First-principles data

- HfZrTiO6 (P3m1): PBE0 computed smallest direct gap 4.203 eV